At the r²SCAN+rVV10 level, NaTlO (space group Pnma, no. 62) shows a bulk modulus of 35 GPa.

When RbMoO3(IO3) (Pna21) is measured, the band gap is 3.1 eV (approximate). At the DFT-HSE06 level, RbMoO₃(IO₃) (space group Pna2₁, no. 33) shows a computed least direct gap of 3.75 eV.

At the DFT-r2SCAN level, Te₂S (space group C2, no. 5) shows a magnetic moment of 0.00 μB per atom.

At the r²SCAN+D4 level, YTeCl (space group Pmmn, no. 59) shows a formation energy of -2.10 eV per atom.

According to DD-r²SCANH, NaLi(N₃)₂ (space group C2/m, no. 12) has a computed band gap of 7.33 eV.

According to the Wannier-Mott model (on r²SCAN's masses and permittivity), Zn₂GaTe₃I (space group Cm, no. 8) has a radius of the exciton by the Wannier-Mott model of 36.1 Å and a binding energy of the exciton by the Wannier-Mott model of 0.028 eV.

According to DFT-r2SCAN, LaBiMgO₃(TeO₃) (space group R3, no. 146) has a magnetic moment of 0.00 μB per atom.

At the DFT-r2SCAN level, KFeSe₂ (space group I4̄m2, no. 119) (remark: or more) shows a hole mass in the heaviest direction of 50 mₑ.